Simulation summary

At the ωB97M-V/SMD//B3LYP-D4 level, the first-order saddle point for water cleavage of the W-O bond of WO2(OH)-OWO2OH (a cluster model of WO3) in the aqueous phase (no further explicit waters, etchant at 1 mol/L, hydrolysis; at this point: W-O breaks) shows a bond order (Wiberg) of the W–O linkage to the departing fragment of 0.08, an IAO charge on the central W atom of 2.13 e and a leaving-oxygen IAO charge of -0.74 e.